zircon-type HfSiO4, interstitial Sb, minimum-energy geometry along the jump path / PBEsol (remark: a rival form or path lies close; not checked against measurements) / relaxation volume (charge -1, Fermi level at the valence band top): 20.9 Å³ / relaxation volume (charge -1, Fermi level at the conduction band bottom): 17.2 Å³
aqueous cleavage of the Si-N bond of Si(OSi(OH)3)(OH)2-NHSiH3 (a cluster model of nitride with silica on it) by HO2⁻ (keeping its O-O bond), explicit solvation by 3 further H2O, 1 mol dm⁻³ etchant, associative mechanism as an alternative to the lowest route found / r2SCAN-D4/SMD//B3LYP-D4 (remark: this method missed its lab check; ωB97M-V's Si-N barriers are far below those from measured etch rates) / Gibbs energy barrier at 25 °C (largest rise from the reactants or any minimum reached first): 46.4 kJ/mol